Crystal & Space group & System & Theory & Remark & Result \\
\hline
BaGeP$_2$ & I$\bar{4}$2d & - & r²SCAN+SOC & doubtful: it includes the strain energy of another functional's geometry & formation enthalpy -0.71 eV per atom \\
Cs$_3$ZnH$_5$ & I4/mcm & point defect Hg$_{Zn}$, 1-in-4 replacement & HSE06 & - & calculated widest gap in the density of states around E$_F$ 3.730 eV; calculated occupied-unoccupied gap 3.730 eV \\
SrScPt2In & I-4m2 & Mg substituting for In, 1 in 5 & PBEsol & - & substitution energy E$_{sub}$ 0.12 eV \\
PdNi$_5$ & P$\bar{6}$2m & (10$\bar{1}$0)-oriented surface, film thickness 7.5 Å & HSE06 & - & calculated band-gap energy 0.00 eV \\
Pd$_2$Ni$_2$Zn$_3$ & R$\bar{3}$m & (100)-oriented surface, film thickness 10.0 Å & r2SCAN & - & electron work function 4.38 eV \\
BaPbHgO2Br2 & Cm & (010) surface, 10.3 Å film & MS-PBEl & - & VBM depth below vacuum 5.25 eV \\
Sr$_2$OBr$_2$ & Ibam & point defect Cl$_{O}$, 1-in-6 replacement & mTASK & - & calculated widest gap in the density of states around E$_F$ 5.983 eV; calculated occupied-unoccupied gap 0.000 eV \\
Zr$_3$Ti$_2$Ag & P4/mmm & (101)-oriented surface, film thickness 11.9 Å & r2SCAN & - & electron work function 3.54 eV \\
Li$_2$RaSnSe$_4$ & I$\bar{4}$2m & (100)-oriented surface, film thickness 7.1 Å & r2SCAN & - & VBM depth below vacuum 6.15 eV \\
CsTlF$_2$ & C2/m & (001)-oriented surface, film thickness 5.4 Å & LDA & doubtful: it includes the strain energy of another functional's geometry & specific surface energy 0.24 J m-2 \\
ordered Mg$_{0.5}$Zn$_{0.5}$Te & - & (110) film, slab thickness of about 11 Å & GAM & - & calculated band-gap energy 1.87 eV \\
Co$_4$FeNi$_3$ & P$\bar{6}$m2 & - & MEAM (force field) & - & G$_{VRH}$ 87.73 GPa; Young's modulus E in the Hill approximation 231.8 GPa; single-crystal elastic constant C11 326.1 GPa; single-crystal elastic constant C12 154.5 GPa; single-crystal elastic constant C13 152.4 GPa; single-crystal elastic constant C33 372.3 GPa \\
Mo4Ge3Si5 & P4mm & neutral Si vacancy (site 5 of 5), 48-atom cell & HSE06 & - & average DOS within approximately ±0.4 eV of the Fermi level 0.207 states/eV per atom \\
SrMgLaIn & F$\bar{4}$3m & - & PET-OMAD-S (machine-learned potential) & without LO-TO splitting & highest phonon wavenumber at q = 0 (without LO–TO splitting) 172 1/cm \\
Cd$_6$SO$_5$ & R3 & - & PBEsol & - & V/N 17.1 Å^3/atom \\
Ca$_4$MgGa$_3$ & P4/mmm & point defect Al$_{Ga}$ (site 1 of 3), 1-in-12 replacement & r2SCAN & - & substitution energy E$_{sub}$ 0.56 eV \\
Pd$_5$Sn & Cmmm & (010)-oriented surface, film thickness 11.4 Å & HSE06 & - & electron work function 4.83 eV \\
ZrTiPd2Cu2Al2 & P-4m2 & neutral Cu-on-Ti antisite, 32-atom cell & r2SCAN & - & mean radial shift ⟨Δr⟩ of the defect's first neighbours (negative if inward) -0.049 Å; largest atomic shift in the host crystal 0.371 Å \\
CeCoGe$_3$ & I4mm & (100)-oriented surface, film thickness 4.3 Å & PBEsol & - & specific surface energy 1.26 J m-2 \\
CsKSe & P4/nmm & - & PET-OMat-S (machine-learned potential) & - & G$_{VRH}$ 5.88 GPa; Young's modulus E in the Hill approximation 15.46 GPa; single-crystal elastic constant C11 23.72 GPa; single-crystal elastic constant C12 4.96 GPa; single-crystal elastic constant C13 11.33 GPa; single-crystal elastic constant C33 22.88 GPa \\
CaRhSi & P4/nmm & - & MACE-MPA-0 (machine-learned potential) & - & G$_{VRH}$ 41.15 GPa; Young's modulus E in the Hill approximation 104.7 GPa; single-crystal elastic constant C11 149.2 GPa; single-crystal elastic constant C12 56.08 GPa; single-crystal elastic constant C13 53.15 GPa; single-crystal elastic constant C33 88.61 GPa \\
ScZrRuIr & F$\bar{4}$3m & (110)-oriented surface, film thickness 9.1 Å & optB88-vdW & doubtful & average DOS within approximately ±0.2 eV of the Fermi level 0.704 states/eV per atom \\
Rb$_4$NiO$_4$ & C2/m & (010)-oriented surface, film thickness 6.3 Å & PBEsol & - & conduction band minimum below the vacuum level 1.18 eV \\
MgAg2TiS4 & I-4 & - & PBEsol & - & single-crystal elastic constant C33 75.64 GPa; single-crystal elastic constant C44 13.90 GPa; ν$_H$ 0.415; longitudinal wave speed c$_L$ in a polycrystal 4.551 km/s; v$_t$ (polycrystal) 1.730 km/s; Debye temperature from elastic wave velocities 208.6 K \\